crystal; space group; functional; result
Cr2O8ScTl; P-3m1; DFT-r2SCAN; "mean Bader charge (Tl) 0.92 e; mean Bader charge (Sc) 2.19 e; mean Bader charge (Cr) 2.22 e; mean Bader charge (O) -0.94 e"
HfRh3Sc2; P4/mmm; DFT-r2SCAN; "mean Bader charge (Sc) 1.58 e; mean Bader charge (Hf) 1.66 e; mean Bader charge (Rh) -1.61 e"
Li6NpO6; R-3m; r2SCAN+U; "mean Bader charge (Li) 0.89 e; mean Bader charge (Np) 2.79 e; mean Bader charge (O) -1.35 e"
Cl8CrFe2; Cm; r2SCAN+U+rVV10; "mean Bader charge (Fe) 1.46 e; mean Bader charge (Cr) 1.64 e; mean Bader charge (Cl) -0.57 e"